DFT results

At the HSE level, MgCN2 in R-3m (under uniaxial strain of -0.8% in the [11-20] direction) shows a calculated E_g of 5.08 eV.
At the r²SCAN level, InGa3P3As in Amm2 (-0.5% uniaxial strain along [001]) (remark: without LO-TO splitting) shows a maximum zone-center phonon frequency (no LO-TO splitting) of 364 cm^-1.